Crystal & System & Theory & Remark & Result \\
\hline
amorphous HfO2 with 6.7 OH per nm² & reaction O-H* + HfCp(OMe)3 → O-Hf(C5H5)(OMe)2* + MeOH (HfCp(OMe)3 = (cyclopentadienyl)trimethoxohafnium) at a full inhibitor layer of aniline (bound by aniline + OH* → C6H6N* + H2O; 4.2 per nm²), less one molecule per cell,, 1.19 nm² cell & optB88-vdW//r²SCAN+rVV10 & not checked against measurements; one patch of a glass that a learned potential made & ΔE$_{r}$ for forming the adsorbed products from the non-interacting reactants -1.39 eV; E(separated products) − E(separated reactants) -0.81 eV \\
bare TiN(100) & reaction TiBr4 → TiBr3* + Br*, 1.16 nm² cell, gas at 10 Pa & transition-state theory on rev-vdW-DF2//r²SCAN+rVV10 & this method missed its lab check on sticking probabilities; its electronic state is in doubt; the product can fall back, so it assumes a further step that takes 1 s & log10 of the net turnover frequency in s⁻¹ at 150 °C, neglecting competing reactions -9.7; log10 of the net turnover frequency in s⁻¹ at 250 °C, neglecting competing reactions -7.6; log10 of the net turnover frequency in s⁻¹ at 350 °C, neglecting competing reactions -6.2; log10 of the net turnover frequency in s⁻¹ at 450 °C, neglecting competing reactions -5.2 \\
bare W(110) & reaction HfCpCl3 → C5H4Cl3Hf* + H* (by C-H scission; HfCpCl3 = trichloro(cyclopentadienyl)hafnium) at a full inhibitor layer of butanethiol (bound by BuSH → C4H9S* + ½ H2; 6.1 per nm²), less one molecule per cell,, 1.48 nm² cell & rev-vdW-DF2//r²SCAN+rVV10 & not checked against measurements; the inhibitors move aside, over an unknown barrier; the reference layer relaxed to a lower form & apparent activation energy relative to the separated reactants 1.00 eV; activation energy from the adsorbed state 1.43 eV; shift of the transition-state energy by the inhibitor, inhibited less uninhibited surface, each at its best site 3.45 eV; ΔE$_{r}$ for forming the adsorbed products from the non-interacting reactants -0.20 eV \\
dehydrated amorphous SiO$_{2}$ with 1.4 free OH groups per nm² and strained, exposed Si atoms & reaction [C2H6N]* + Ru(EtCp)2 → EtCp* + [C2H6N]Ru(EtCp) (Ru(EtCp)2 = bis(ethylcyclopentadienyl)ruthenium) at a full inhibitor layer of (dimethylamino)trimethylsilane (bound by SiMe3(NMe2) → SiC3H9* + C2H6N*; 0.7 per nm²), 1.45 nm² cell & rev-vdW-DF2//r²SCAN+rVV10 & not checked against measurements; a higher saddle may lie on the way; from a constrained structure, not a true saddle; one patch of a glass that a learned potential made; the slab has a lower form & apparent activation energy relative to the separated reactants 3.30 eV; activation energy from the adsorbed state 4.27 eV \\